## bare β-Ga2O3(010), surface Ga atom (bonded to 3 O, and to N of the adsorbate; 0.1 Å below the adsorbate-free surface's top heavy atom) beside the adsorbed product of the step NH3 → NH2* + H* (NH3 dissociates at a bond to H), coverage 0.73 per nm²
PBEsol ΔSCF on r2SCAN+rVV10 geometries results
remark: its lab check passed, but had no case like this; the surface is metastable, as it has a lower form; the product may have lower forms
core-level Ga 2p3/2 binding-energy shift (relative to the substrate's own line): 0.75 eV

## clean GaAs(110), surface Ga atom (bonded to 3 As, and to N of the adsorbate; 0.2 Å below the adsorbate-free surface's top heavy atom; one of 2 alike) beside intact adsorbed Zr(NMe2)4, surface coverage 0.74 nm⁻²
PBEsol ΔSCF on r2SCAN+rVV10 geometries results
remark: its lab check passed, but had no case like this
core-level Ga 2p3/2 binding-energy shift (relative to the substrate's own line): -0.03 eV

## bare 4H-SiC(11-20), Ga atom (in C2H6Ga; bonded to 2 C, and to C of the surface) of reacted GaMe3 (split into C2H6Ga (on C) and CH3 (on Si)), surface coverage 0.93 nm⁻²
r2SCAN ΔSCF on r2SCAN+rVV10 geometries results
remark: not checked against measurements; other products may be lower
core-level Ga 2p3/2 binding-energy shift (relative to Ga bonded to 3 C in gaseous GaMe3): -0.50 eV
initial-state part of the Ga 2p3/2 shift (relative to Ga bonded to 3 C in gaseous GaMe3): 1.54 eV
final-state (screening) part of the Ga 2p3/2 shift (relative to Ga bonded to 3 C in gaseous GaMe3): -2.04 eV

## clean GaN(10-10), surface Ga atom (bonded to 3 N, and to Co of the adsorbate; 0.1 Å above the adsorbate-free surface's top heavy atom) beside intact adsorbed CoCp(CO)2, surface coverage 1.01 nm⁻²
HSE06 ΔSCF on r2SCAN+rVV10 geometries results
remark: its lab check passed, but had no case like this
core-level Ga 2p3/2 binding-energy shift (relative to the substrate's own line): 0.54 eV

## clean Pd(111), Ga atom (in CH3Ga; bonded to C, and to 3 Pd of the surface) of reacted GaMe3 (split into CH3Ga (on Pd) and 2 × CH3 (on Pd)), surface coverage 0.95 nm⁻²
r2SCAN ΔSCF on r2SCAN+rVV10 geometries results
remark: not checked against measurements; other products may be lower
core-level Ga 2p3/2 binding-energy shift (relative to Ga bonded to 3 C in gaseous GaMe3, after adding the adsorbate-free surface's work function): -1.68 eV
initial-state part of the Ga 2p3/2 shift (relative to Ga bonded to 3 C in gaseous GaMe3, after adding the adsorbate-free surface's work function): 1.52 eV
final-state (screening) part of the Ga 2p3/2 shift (relative to Ga bonded to 3 C in gaseous GaMe3, after adding the adsorbate-free surface's work function): -3.20 eV